Calculations on CuNi(SeO₃)₂ [P2₁/c] with r2SCAN+U yield a volume of 11 Å^3/atom.

Calculations on Li3PO2F4 [Ama2] with HSE06 yield a volume of 12 Å^3/atom.

Calculations on NiMnO₂(OH)₂ [Fdd2] with r2SCAN yield a volume of 8 Å^3/atom.

Calculations on IrSi₃P₃ [Cm] with r2SCAN+rVV10 yield a volume of 17 Å^3/atom.

With r2SCAN+U, we obtain for Cs2NaMnO4 [P21/m] a volume of 19 Å^3/atom.

Calculations on NHS₂F₆ [P1] with rev-vdW-DF2 yield a volume of 15 Å^3/atom.

With r2SCAN0, we obtain for magnesium fluorosilicate [R3̄] a volume of 11 Å^3/atom.

Calculations on NaCr₄VS₈ [Cm] with r2SCAN yield a volume of 18 Å^3/atom.

With r2SCAN, we obtain for ScBe₅ [P6/mmm] a volume of 10 Å^3/atom.

Calculations on SrGdAu₂Ge₂ [P3̄m1] with r2SCAN yield a volume of 24 Å^3/atom.

Calculations on CsGd₂F₇ [Cmmm] with r2SCAN yield a volume of 19 Å^3/atom.

Calculations on CsV2F6 [Fd-3m] with PBE yield a volume of 17 Å^3/atom.